Calculated properties

r2SCAN+U with independent particles and HSE06's gap predicts that Ni2GeO4 (Fd-3m) (gap: HSE06, wavelength: 589, thickness: 500) has an optical absorption coefficient α at 589 nm of 0.00 per μm, a theoretical maximum solar cell efficiency for a film 500 nm thick of 0.0 %, an independent-particle electronic dielectric constant of 3.94 and an Abbe value of 33.7.
r2SCAN+U with independent particles and HSE06's gap predicts that TiTaO$_{4}$ (No. 109) (gap: HSE06, wavelength: 589, thickness: 500) has an optical absorption coefficient α at 589 nm of 0.03 per μm, a theoretical maximum solar cell efficiency for a film 500 nm thick of 12.5 % and an independent-particle electronic dielectric constant of 5.03.
r2SCAN+U+rVV10 with independent particles and r2SCAN+U+rVV10's gap gives ScVO3 (Pnma) (gap: own, wavelength: 589, thickness: 500) an optical absorption coefficient α at 589 nm of 1.70 per μm, a theoretical maximum solar cell efficiency for a film 500 nm thick of 28.6 % and an independent-particle electronic dielectric constant of 6.35.